compound & symmetry & method & remark & energy of mixing from Rb and Na in the Im-3m structure [meV/atom] \\
\hline
Rb$_{3}$Na & #225 & rSCAN & doubtful: it includes the strain energy of another functional's geometry & 29.06 \\
RbNa & #221 & PBEsol+D3(BJ) & doubtful & 31.64 \\